With rev-vdW-DF2//r2SCAN+rVV10, we obtain for the reaction Ru(tmm)(CO)3 → Ru(tmm)(CO)2* + CO (Ru(tmm)(CO)3 = tricarbonyl(trimethylenemethane)ruthenium) at a full inhibitor layer of (dimethylamino)trimethylsilane (bound by SiMe3(NMe2) + H* → SiC3H9* + C2H7N; 2.8 per nm²), less one molecule per cell, on wurtzite-type CoO(0001) surface with a bridging OH coverage of 5.7 nm⁻² (model of the native oxide of Co) (in-plane cell area 1.40 nm²) (remark: not checked against measurements; this method nearly closes the oxide's gap) a transition-state energy relative to the separated reactants of 1.17 eV, an activation barrier relative to the adsorbed state of 1.81 eV, a shift of the transition-state energy by the inhibitor, inhibited less uninhibited surface, each at its best site of 0.27 eV, a ΔE, separated reactants → adsorbed products of 0.83 eV and an E(separated products) − E(separated reactants) of 0.72 eV.
Calculations on RuO4 adsorbed on CoSi2(111) terminating in a Si-Co-Si sandwich layer, without adsorbates (in-plane cell area 1.10 nm²) with RPBE//r2SCAN+rVV10 (remark: not checked against measurements) yield an energy change on adsorption of the intact molecule (negative if bound) of -3.58 eV.
With rev-vdW-DF2//r2SCAN+rVV10, we obtain for the reaction [C2H5S]* + Ru(tmm)(CO)3 → [C2H5S]Ru(tmm)(CO)2* + CO (Ru(tmm)(CO)3 = tricarbonyl(trimethylenemethane)ruthenium) at a full inhibitor layer of diethyl disulfide (bound by Et2S2 → 2 C2H5S*; 2.8 per nm²), less one molecule per cell, on bare TiN(100) (1.78 nm² cell) (remark: not checked against measurements; a higher saddle may lie on the way; from a constrained structure, not a true saddle) a transition-state energy relative to the separated reactants of 1.99 eV and an activation barrier relative to the adsorbed state of 2.60 eV.
Calculations on the reaction Ru(tmm)(CO)3 → C7H5O3Ru* + H* (by C-H scission; Ru(tmm)(CO)3 = tricarbonyl(trimethylenemethane)ruthenium) at a full inhibitor layer of (dimethylamino)dimethyl(octyl)silane (bound by SiMe2(nOct)(NMe2) → SiC12H28N* + ½ H2; 1.9 per nm²) on bare Ru(0001) (1.57 nm² cell, gas at 10 Pa) with transition-state theory on optB88-vdW//r2SCAN+rVV10 (remark: not checked against measurements; an unconfirmed saddle; assumes that the H is carried off; no path to this product was searched; with estimated vibrations) yield a log10(net TOF / s⁻¹) at 150 °C, without competing reactions of 0.7, a log10(net TOF / s⁻¹) at 250 °C, without competing reactions of 0.4 and a log10(net TOF / s⁻¹) at 350 °C, without competing reactions of 0.2.
With transition-state theory on ωB97M-V//r2SCAN+rVV10, we obtain for the reaction O-[C3H9Si]* + Ru(acac)2(CO)2 → O-Ru(acac)(CO)2* + [C3H9Si]acac (Ru(acac)2(CO)2 = bis(acetylacetonato)dicarbonylruthenium) at a full inhibitor layer of (dimethylamino)trimethylsilane (bound by SiMe3(NMe2) + H* → SiC3H9* + C2H7N; 2.8 per nm²), less one molecule per cell, on amorphous SiO2 with 4.1 OH per 100 Å² of surface (A = 1.45 nm², P = 10 Pa) (remark: not checked against measurements; a higher saddle may lie on the way; crowded by its periodic images; one patch of a glass that a learned potential made; the slab has a lower form; with estimated vibrations) a log10 of the surface reaction rate constant relative to the adsorbed state, k in s⁻¹, T = 250 °C of -15.4.
Calculations on the reaction Ru(C5H5)(CO)2* + H2 → RuH(C5H5)(CO)2* + H* (with that H on an atom that held the fragment) on β-Si3N4(0001) with 6.0 OH and 6.0 NH per nm², carrying the product of O-H* + RuCpEt(CO)2 → O-Ru(C5H5)(CO)2* + C2H6 (in-plane cell area 1.50 nm²) with HSE06-D3(BJ)//r2SCAN+rVV10 (remark: not checked against measurements; the slab has a lower form) yield an activation barrier relative to the adsorbed state of 1.48 eV and a transition-state energy relative to the separated reactants of 1.39 eV.
Calculations on bis(ethylcyclopentadienyl)ruthenium adsorbed on a full inhibitor layer of 1,3-diisopropylimidazol-2-ylidene (bound by IiPr → IiPr*; 1.3 per nm²), less one molecule per cell, on bare Cu(111) (1.48 nm² cell, gas at 10 Pa) with transition-state theory on r2SCAN+rVV10 (remark: not checked against measurements; with estimated vibrations) yield a log10(equilibrium coverage) of the molecularly adsorbed species at 250 °C, as a fraction of sites and with reactions neglected of -3.5.
With r2SCAN+rVV10, we obtain for the reaction Ru(tmm)(CO)3 → Ru(tmm)(CO)2* + CO (Ru(tmm)(CO)3 = tricarbonyl(trimethylenemethane)ruthenium) on bare amorphous HfO2 (1.19 nm² cell) (remark: not checked against measurements; one patch of a glass that a learned potential made) a ΔE, separated reactants → adsorbed products of -0.61 eV and an E(separated products) − E(separated reactants) of -0.27 eV.
Calculations on H2 adsorbed on amorphous Ta2O5 with an OH density of 4.7 nm⁻², functionalized through Ru(chd)(CO)3 → Ru(chd)(CO)2* + CO, chd = cyclohexadiene (A = 1.27 nm², P = 10 Pa) with transition-state theory on ωB97M-V//r2SCAN+rVV10 (remark: not checked against measurements; one patch of a glass that a learned potential made; the precursor's own reaction is doubtful; the slab has a lower form) yield a log10(equilibrium coverage) of the molecularly adsorbed species at 250 °C, as a fraction of sites and with reactions neglected of -7.3.
With transition-state theory on r2SCAN+rVV10, we obtain for the reaction Hf(NMe2)4 → Hf(NMe2)3* + NMe2* (Hf(NMe2)4 = tetrakis(dimethylamido)hafnium) at a full inhibitor layer of phenol (bound by phenol → C6H5O* + ½ H2; 2.7 per nm²) on clean tungsten (110) surface (A = 1.48 nm², P = 10 Pa) (remark: not checked against measurements; with estimated vibrations) a log10 of the frequency factor for reaction of the adsorbed molecule in s⁻¹ at 250 °C of 8.2 and a log10 of the surface reaction rate constant relative to the adsorbed state, k in s⁻¹, T = 250 °C of -3.0.
With transition-state theory on optB88-vdW//r2SCAN+rVV10, we obtain for the reaction Ru(acac)2(CO)2 → RuC12H14O6* (in which the surface's Si-Si bond parts; Ru(acac)2(CO)2 = bis(acetylacetonato)dicarbonylruthenium) on Si(100)-(2×1) with two H per dimer, one on each dimer atom (A = 2.36 nm², P = 10 Pa) (remark: r2SCAN+rVV10 missed its lab check on sticking probabilities; with estimated vibrations) a log10(net TOF / s⁻¹) at 150 °C, without competing reactions of -18.9, a log10(net TOF / s⁻¹) at 250 °C, without competing reactions of -15.7, a log10(net TOF / s⁻¹) at 350 °C, without competing reactions of -13.5 and a log10(net TOF / s⁻¹) at 450 °C, without competing reactions of -12.2.
With rev-vdW-DF2//r2SCAN+rVV10, we obtain for the reaction CoCp(CO)2 → C7H4CoO2* + H* (by C-H scission; CoCp(CO)2 = dicarbonyl(cyclopentadienyl)cobalt) on clean molybdenum (110) surface (in-plane cell area 1.12 nm²) (remark: r2SCAN+rVV10 missed its lab check on barriers; a structure isn't fully relaxed; the adsorbed molecule has a nearly broken bond) an activation barrier relative to the adsorbed state of 0.77 eV.
With transition-state theory on HSE06-D3(BJ)//r2SCAN+rVV10, we obtain for the reaction Ru(tmm)(CO)3 → Ru(tmm)(CO)2* + CO (Ru(tmm)(CO)3 = tricarbonyl(trimethylenemethane)ruthenium) at a full inhibitor layer of bis(dimethylamino)dimethylsilane (bound by SiMe2(NMe2)2 + H* → SiC4H12N* + C2H7N; 2.0 per nm²), less one molecule per cell, on amorphous MoO3 with 4.1 OH per nm² (a model of molybdenum's native oxide) (1.46 nm² cell, gas at 10 Pa) (remark: not checked against measurements; an unconfirmed saddle; one patch of a glass that a learned potential made; with estimated vibrations) a log10(net TOF / s⁻¹) at 150 °C, without competing reactions of -13.5, a log10(net TOF / s⁻¹) at 250 °C, without competing reactions of -10.9 and a log10(net TOF / s⁻¹) at 350 °C, without competing reactions of -9.1.
Calculations on the reaction C2H3O2* + H2 → AcOH + H* at a full inhibitor layer of acetic acid (bound by AcOH → C2H3O2* + ½ H2; 5.2 per nm²) on bare cubic TaN(100), distorted (1.54 nm² cell, gas at 10 Pa) with transition-state theory on optB88-vdW//r2SCAN+rVV10 (remark: r2SCAN+rVV10 missed its lab check on layers' densities and losses; a structure isn't fully relaxed; the ideal slab's distortion is peculiar to this cell; the top comes before the co-reactant splits) yield an Arrhenius activation energy of the surface reaction starting from the adsorbed state at 250 °C of 1.22 eV, a log10 of the surface reaction rate constant relative to the adsorbed state, k in s⁻¹, T = 250 °C of 0.7, a log k_b (base 10, backward reaction, s⁻¹) at 250 °C of 12.5 and a log10 of the reaction probability at 250 °C of -24.8.
With transition-state theory on r2SCAN+rVV10, we obtain for the reaction O-H* + HfCl4 → O-HfCl3* + HCl at a full inhibitor layer of (dimethylamino)trimethylsilane (bound by SiMe3(NMe2) + H* → SiC3H9* + C2H7N; 2.8 per nm²) on hydroxylated (0001) surface of wurtzite ZnO with 5.6 bridging OH groups per nm² (A = 1.44 nm², P = 10 Pa) (remark: not checked against measurements; a surface atom is drawn up, over an unknown barrier; from a constrained structure, not a true saddle; other bonds change too; the polar slab has an unscreened field; the top may be a constrained point on the way into the layer; with estimated vibrations) a log10(net TOF / s⁻¹) at 150 °C, without competing reactions of -4.2, a log10(net TOF / s⁻¹) at 250 °C, without competing reactions of -3.5 and a log10(net TOF / s⁻¹) at 350 °C, without competing reactions of -3.0.
Calculations on the reaction Co(CO)2(C5H4)* + H2 → Co(CO)(C5H4)(H2)* + CO (with the co-reactant's H-H bond parted) on Cu2O(100) with 5.6 bridging OH per nm² (a model of copper's native oxide), carrying the product of CoCp(CO)2 → C7H4CoO2* + H* (by C-H scission) (A = 1.43 nm², P = 10 Pa) with transition-state theory on HSE06-D3(BJ)//r2SCAN+rVV10 (remark: not checked against measurements; the precursor's own reaction is doubtful; with estimated vibrations) yield a k_B T² d ln k_des/dT for the gaseous product at 250 °C of 0.18 eV and a common logarithm of k_des in s⁻¹ for the volatile product at 250 °C of 12.4.
With r2SCAN+rVV10, we obtain for tricarbonyl(trimethylenemethane)ruthenium adsorbed on a full inhibitor layer of aniline (bound by aniline + OH* → C6H6N* + H2O; 4.3 per nm²) on amorphous InGaZnO4 with 6.9 OH per 100 Å² of surface (in-plane cell area 1.16 nm²) (remark: one patch of a glass that a learned potential made; the slab has a lower form) an interatomic distance of the closest molecule–inhibitor hydrogen–hydrogen pair of 2.16 Å, a precursor Ru height relative to the top of the undisturbed layer (highest heavy atom) of 1.3 Å and a net Bader charge of the adsorbed molecule of -0.03 e.
With r2SCAN+rVV10, we obtain for MoO2Cl2 adsorbed on a full inhibitor layer of butanethiol (bound by BuSH → C4H9S* + ½ H2; 6.5 per nm²) on bare NiAl(110) (0.92 nm² cell) a nearest-neighbor distance from the molecule's Mo to inhibitor H of 3.05 Å, a precursor Mo height relative to the top of the undisturbed layer (highest heavy atom) of 3.2 Å and a net Bader charge of the adsorbed molecule of -0.31 e.
With transition-state theory on ωB97M-V//r2SCAN+rVV10, we obtain for the reaction Ru(dmbd)(CO)2* + H2 → Ru(dmbd)(CO)(H2)* + CO on hydroxylated monoclinic ZrO2(-111), with 4.5 bridging OH per nm², carrying the product of Ru(dmbd)(CO)3 → Ru(dmbd)(CO)2* + CO (1.33 nm² cell, gas at 10 Pa) (remark: not checked against measurements) a log10 of the surface reaction rate constant relative to the adsorbed state, k in s⁻¹, T = 250 °C of -4.3.
With optB88-vdW//r2SCAN+rVV10, we obtain for MoCl5 adsorbed on a full inhibitor layer of bis(dimethylamino)dimethylsilane (bound by SiMe2(NMe2)2 → SiC4H12N* + C2H6N*; 1.3 per nm²), less one molecule per cell, on bare C54-TiSi2(001) slab (in-plane cell area 1.57 nm²) (remark: not checked against measurements; its electronic state is in doubt; the slab has a lower form) an energy change on adsorption of the intact molecule (negative if bound) of -7.40 eV.
Calculations on the reaction [C4H9S]* + MoCl5 → Cl* + [C4H9S]MoCl4 at a full inhibitor layer of butanethiol (bound by BuSH → C4H9S* + ½ H2; 7.0 per nm²) on clean rhodium (111) surface (in-plane cell area 0.99 nm²) with rev-vdW-DF2//r2SCAN+rVV10 (remark: not checked against measurements; a surface atom is drawn up, over an unknown barrier; an inhibitor lifts off the surface, over an unknown barrier; from a constrained structure, not a true saddle; its electronic state is in doubt; r2SCAN+rVV10's magnetism here may be an artefact) yield a transition-state energy relative to the separated reactants of 3.04 eV.
With r2SCAN+rVV10, we obtain for the reaction C4H9S* + H2O → BuSH + OH* at a full inhibitor layer of butanethiol (bound by BuSH + OH* → C4H9S* + H2O; 3.8 per nm²) on disordered RuO2 layer on Ru(0001), with 3.8 OH per nm² (a model of ruthenium's native oxide) (1.57 nm² cell) (remark: a structure isn't fully relaxed; one patch of a glass that a learned potential made) a d_TS(H–S) of the bond formed in the reaction of 1.42 Å, a d_TS(O–H) of the bond cleaved in the reaction of 1.60 Å, a S-Ru interatomic distance at the TS geometry (shorter of two bonds broken in the reaction) of 2.41 Å, a sulfur–ruthenium distance in the transition state for the longer of the two such bonds broken in the reaction of 2.45 Å, a lower bound on the imaginary frequency of the transition state of 575 cm^-1 and a zero-point energy correction to the transition-state energy relative to the separated reactants of -0.03 eV.
With transition-state theory on rev-vdW-DF2//r2SCAN+rVV10, we obtain for the reaction Ge-H* + B2H6 → Ge-B2H5* + H2 on hydrogen-passivated Si0.5Ge0.5(100)-(2×1) surface with a single H on every dimer atom (A = 1.22 nm², P = 10 Pa) (remark: not checked against measurements; one random arrangement of the alloy; other bonds change too) a common logarithm of k_des in s⁻¹ for the volatile product at 250 °C of 12.1.
With transition-state theory on rev-vdW-DF2//r2SCAN+rVV10, we obtain for the reaction C5H13O2Si* + H2O → C5H14O3Si + H* at a full inhibitor layer of trimethoxy(propyl)silane (bound by Si(nPr)(OMe)3 + H* → SiC5H13O2* + CH4O; 2.0 per nm²) on a-WO3 surface (4.1 OH nm⁻²) representing the native oxide of tungsten (A = 1.46 nm², P = 10 Pa) (remark: r2SCAN+rVV10 missed its lab check on layers' densities and losses; one patch of a glass that a learned potential made) an Arrhenius activation energy of the surface reaction starting from the adsorbed state at 250 °C of 0.91 eV, a log10 of the surface reaction rate constant relative to the adsorbed state, k in s⁻¹, T = 250 °C of 1.8, a log k_b (base 10, backward reaction, s⁻¹) at 250 °C of 2.6, a k_B T² d ln k_des/dT for the gaseous product at 250 °C of 0.96 eV, a common logarithm of k_des in s⁻¹ for the volatile product at 250 °C of 10.2 and a log10 of the reaction probability at 250 °C of -11.3.
With transition-state theory on r2SCAN+rVV10, we obtain for the reaction MoO2Cl2 → MoO2Cl* + Cl* at a full inhibitor layer of butanethiol (bound by BuSH → C4H9S* + ½ H2; 5.4 per nm²) on bare Pt(111) (1.67 nm² cell, gas at 10 Pa) (remark: not checked against measurements; from a constrained structure, not a true saddle; the top may be a constrained point on the way into the layer; the top of the way in, as none of the reaction's own was located; with estimated vibrations) a log10 of the frequency factor for reaction of the adsorbed molecule in s⁻¹ at 400 °C of 12.6.
With transition-state theory on optB88-vdW//r2SCAN+rVV10, we obtain for the reaction HfCl4 → HfCl3* + Cl* at a full inhibitor layer of butylphosphonic acid (bound by BuPO3H2 → PC4H10O3* + ½ H2; 5.4 per nm²), less one molecule per cell, on clean cobalt (0001) surface (A = 1.47 nm², P = 10 Pa) (remark: not checked against measurements; from a constrained structure, not a true saddle; the inhibitors move aside, over an unknown barrier; the top may be a constrained point on the way into the layer; with estimated vibrations) an Arrhenius activation energy of the surface reaction starting from the adsorbed state at 250 °C of 0.37 eV, a log10 of the surface reaction rate constant relative to the adsorbed state, k in s⁻¹, T = 250 °C of 8.9, a log k_b (base 10, backward reaction, s⁻¹) at 250 °C of 9.5 and a log10(r_fwd / s⁻¹) per site at 250 °C, reverse reaction neglected of 2.5.
With transition-state theory on optB88-vdW//r2SCAN+rVV10, we obtain for the reaction O-H* + MoCl5 → O-MoCl4* + HCl at a full inhibitor layer of aniline (bound by aniline + OH* → C6H6N* + H2O; 3.3 per nm²), less one molecule per cell, on hydroxylated hexagonal La2O3(0001) (10.0 OH/nm²) (A = 1.20 nm², P = 10 Pa) (remark: not checked against measurements; from a constrained structure, not a true saddle; the slab has a lower form; the surface has many forms, and lower ones may exist; the true top may be higher; with estimated vibrations) a log10 of the reaction probability at 400 °C of 0.0.